Simulation summary

With r²SCAN, we obtain for CdBeS₂ [Pna2₁] an average electron effective mass of 0.31 mₑ.